bare TiN(100), MoCl5 adsorbed on a full inhibitor layer of butanoic acid (bound by nPrCOOH → C4H7O2* + ½ H2; 5.6 per nm²), 1.78 nm² cell, gas at 10 Pa by transition-state theory on r²SCAN+rVV10 (remark: not checked against measurements; each molecule is taken to wait as the bound ion; the adsorbed precursor is ionized, so this holds only at about one per cell; with estimated vibrations) -> log10 of the equilibrium fractional coverage of the molecular (non-dissociated) precursor state at 400 °C, ignoring its reactions -0.4
amorphous HfO2 surface bearing 6.7 OH groups per nm², reaction [C3H7O]* + HfCl4 → Cl* + [C3H7O]HfCl3 at a full inhibitor layer of isopropanol (bound by iPrOH + OH* → C3H7O* + H2O; 5.0 per nm²), 1.19 nm² periodic slab, gas held at 10 Pa by transition-state theory on rev-vdW-DF2//r²SCAN+rVV10 (remark: not checked against measurements; from a constrained structure, not a true saddle; one patch of a glass that a learned potential made; other bonds change too; the top may be a constrained point on the way into the layer; with estimated vibrations) -> log10(r_net / s⁻¹) per site at 150 °C, competing reactions neglected -10.0, log10(r_net / s⁻¹) per site at 250 °C, competing reactions neglected -8.3, log10(r_net / s⁻¹) per site at 350 °C, competing reactions neglected -7.1
α-cristobalite SiO2(101) with 4.9 single silanols per nm², HfCl4 adsorbed on a full inhibitor layer of (dimethylamino)trimethylsilane (bound by SiMe3(NMe2) + H* → SiC3H9* + C2H7N; 2.5 per nm²), less one molecule per cell,, 1.63 nm² cell, gas at 10 Pa by transition-state theory on rev-vdW-DF2//r²SCAN+rVV10 (remark: not checked against measurements; with estimated vibrations) -> log10 of the equilibrium fractional coverage of the molecular (non-dissociated) precursor state at 250 °C, ignoring its reactions -5.3
bare (110) face of tungsten, reaction [C4H9S]* + Al(iBu)3 → iBu* + [C4H9S]Al(iBu)2 (Al(iBu)3 = triisobutylaluminium) at a full inhibitor layer of butanethiol (bound by BuSH → C4H9S* + ½ H2; 6.1 per nm²), 1.48 nm² periodic slab, gas held at 10 Pa by transition-state theory on optB88-vdW//r²SCAN+rVV10 (remark: not checked against measurements; an inhibitor lifts off the surface, over an unknown barrier; from a constrained structure, not a true saddle; the final products' energy is unknown; with estimated vibrations) -> log10(r_net / s⁻¹) per site at 150 °C, competing reactions neglected -60.9, log10(r_net / s⁻¹) per site at 250 °C, competing reactions neglected -50.0, log10(r_net / s⁻¹) per site at 350 °C, competing reactions neglected -42.5